First-principles data

Task: estimate the r2SCAN + Boltzmann transport with a constant mean free path result for LuAg4 (space group I4/m) (crystal structure from r2SCAN) (remark: not checked against measurements).
Answer: transverse Lorentz-force magnetoresistance Δρ/ρ (mean over three axes, B × MFP = 100 T nm) 1.1 %, transverse Lorentz-force magnetoresistance Δρ/ρ (mean over three axes, B × MFP = 1000 T nm) 32 %, ordinary (orbital) longitudinal magnetoresistance averaged over three axes at a field–mean-free-path product of 100 T nm 0.73 % and ordinary (orbital) longitudinal magnetoresistance averaged over three axes at a field–mean-free-path product of 1000 T nm 19 %

Task: estimate the LAK + Boltzmann transport with a constant mean free path result for D011 Al3Ni (after r2SCAN structural relaxation, unit cell with c < a < b) (remark: not checked against measurements).
Answer: transverse Lorentz-force magnetoresistance Δρ/ρ (mean over three axes, B × MFP = 100 T nm) 2.5 %, transverse Lorentz-force magnetoresistance Δρ/ρ (mean over three axes, B × MFP = 1000 T nm) 56 %, ordinary (orbital) longitudinal magnetoresistance averaged over three axes at a field–mean-free-path product of 100 T nm 1.6 % and ordinary (orbital) longitudinal magnetoresistance averaged over three axes at a field–mean-free-path product of 1000 T nm 25 %

Q: What does r2SCAN + Boltzmann transport with a constant mean free path give for LaMgGa (space group P-62m) (crystal structure from r2SCAN) (remark: not checked against measurements)?
A: The transverse Lorentz-force magnetoresistance Δρ/ρ (mean over three axes, B × MFP = 100 T nm) is 3.4 %, the transverse Lorentz-force magnetoresistance Δρ/ρ (mean over three axes, B × MFP = 1000 T nm) is 120 %, the ordinary (orbital) longitudinal magnetoresistance averaged over three axes at a field–mean-free-path product of 100 T nm is 0.98 % and the ordinary (orbital) longitudinal magnetoresistance averaged over three axes at a field–mean-free-path product of 1000 T nm is 14 %.

Q: What does r2SCAN + SOC + Boltzmann transport with a constant mean free path give for SrPtGe (space group P213) (crystal structure from r2SCAN) (remark: not checked against measurements)?
A: The transverse Lorentz-force magnetoresistance Δρ/ρ (mean over three axes, B × MFP = 100 T nm) is 1.2 %, the transverse Lorentz-force magnetoresistance Δρ/ρ (mean over three axes, B × MFP = 1000 T nm) is 45 %, the ordinary (orbital) longitudinal magnetoresistance averaged over three axes at a field–mean-free-path product of 100 T nm is 0.43 % and the ordinary (orbital) longitudinal magnetoresistance averaged over three axes at a field–mean-free-path product of 1000 T nm is 6.5 %.

Task: estimate the r2SCAN + SOC + Boltzmann transport with a constant mean free path result for PtPb4 (space group P4/nbm) (crystal structure from r2SCAN) (remark: not checked against measurements).
Answer: transverse Lorentz-force magnetoresistance Δρ/ρ (mean over three axes, B × MFP = 100 T nm) 3.3 %, transverse Lorentz-force magnetoresistance Δρ/ρ (mean over three axes, B × MFP = 1000 T nm) 84 %, ordinary (orbital) longitudinal magnetoresistance averaged over three axes at a field–mean-free-path product of 100 T nm 1.5 % and ordinary (orbital) longitudinal magnetoresistance averaged over three axes at a field–mean-free-path product of 1000 T nm 28 %

Task: estimate the r2SCAN + SOC + Boltzmann transport with a constant mean free path result for Hf3Cu4Ge2 (space group P-62m) (crystal structure from r2SCAN) (remark: not checked against measurements).
Answer: transverse Lorentz-force magnetoresistance Δρ/ρ (mean over three axes, B × MFP = 100 T nm) 2.1 %, transverse Lorentz-force magnetoresistance Δρ/ρ (mean over three axes, B × MFP = 1000 T nm) 61 %, ordinary (orbital) longitudinal magnetoresistance averaged over three axes at a field–mean-free-path product of 100 T nm 0.75 % and ordinary (orbital) longitudinal magnetoresistance averaged over three axes at a field–mean-free-path product of 1000 T nm 12 %

Q: What does r2SCAN + Boltzmann transport with a constant mean free path give for LuRh3C (space group Pm-3m) (crystal structure from r2SCAN) (remark: not checked against measurements)?
A: The transverse Lorentz-force magnetoresistance Δρ/ρ (mean over three axes, B × MFP = 100 T nm) is 1.3 %, the transverse Lorentz-force magnetoresistance Δρ/ρ (mean over three axes, B × MFP = 1000 T nm) is 72 %, the ordinary (orbital) longitudinal magnetoresistance averaged over three axes at a field–mean-free-path product of 100 T nm is 0.16 % and the ordinary (orbital) longitudinal magnetoresistance averaged over three axes at a field–mean-free-path product of 1000 T nm is 1.6 %.

Q: What does HSE06 + Boltzmann transport with a constant mean free path give for ScIr3B4 (space group P63/m) (crystal structure from r2SCAN) (remark: not checked against measurements)?
A: The transverse Lorentz-force magnetoresistance Δρ/ρ (mean over three axes, B × MFP = 100 T nm) is 3.2 %, the transverse Lorentz-force magnetoresistance Δρ/ρ (mean over three axes, B × MFP = 1000 T nm) is 110 %, the ordinary (orbital) longitudinal magnetoresistance averaged over three axes at a field–mean-free-path product of 100 T nm is 0.91 % and the ordinary (orbital) longitudinal magnetoresistance averaged over three axes at a field–mean-free-path product of 1000 T nm is 13 %.

Q: What does r2SCAN + Boltzmann transport with a constant mean free path give for Pt5ZnAs (space group P4/mmm) (crystal structure from r2SCAN) (remark: not checked against measurements)?
A: The transverse Lorentz-force magnetoresistance Δρ/ρ (mean over three axes, B × MFP = 100 T nm) is 1.6 %, the transverse Lorentz-force magnetoresistance Δρ/ρ (mean over three axes, B × MFP = 1000 T nm) is 36 %, the ordinary (orbital) longitudinal magnetoresistance averaged over three axes at a field–mean-free-path product of 100 T nm is 0.57 % and the ordinary (orbital) longitudinal magnetoresistance averaged over three axes at a field–mean-free-path product of 1000 T nm is 13 %.

Q: What does PBEsol + Boltzmann transport with a constant mean free path give for bcc elemental sodium (crystal structure from r2SCAN) (remark: not checked against measurements)?
A: The transverse Lorentz-force magnetoresistance Δρ/ρ (mean over three axes, B × MFP = 100 T nm) is 0.00 %, the transverse Lorentz-force magnetoresistance Δρ/ρ (mean over three axes, B × MFP = 1000 T nm) is 0.00 %, the ordinary (orbital) longitudinal magnetoresistance averaged over three axes at a field–mean-free-path product of 100 T nm is 0.00 % and the ordinary (orbital) longitudinal magnetoresistance averaged over three axes at a field–mean-free-path product of 1000 T nm is 0.00 %.

Task: estimate the r2SCAN + Boltzmann transport with a constant mean free path result for YGa6 (space group P4/nbm) (crystal structure from r2SCAN) (remark: not checked against measurements).
Answer: transverse Lorentz-force magnetoresistance Δρ/ρ (mean over three axes, B × MFP = 100 T nm) 3.7 %, transverse Lorentz-force magnetoresistance Δρ/ρ (mean over three axes, B × MFP = 1000 T nm) 100 %, ordinary (orbital) longitudinal magnetoresistance averaged over three axes at a field–mean-free-path product of 100 T nm 0.59 % and ordinary (orbital) longitudinal magnetoresistance averaged over three axes at a field–mean-free-path product of 1000 T nm 7.1 %

Task: estimate the LAK + Boltzmann transport with a constant mean free path result for bcc elemental magnesium (crystal structure from r2SCAN) (remark: not checked against measurements; the lattice has imaginary phonons at 295 K in one or more functionals).
Answer: transverse Lorentz-force magnetoresistance Δρ/ρ (mean over three axes, B × MFP = 100 T nm) 1.2 %, transverse Lorentz-force magnetoresistance Δρ/ρ (mean over three axes, B × MFP = 1000 T nm) 37 %, ordinary (orbital) longitudinal magnetoresistance averaged over three axes at a field–mean-free-path product of 100 T nm 0.85 % and ordinary (orbital) longitudinal magnetoresistance averaged over three axes at a field–mean-free-path product of 1000 T nm 23 %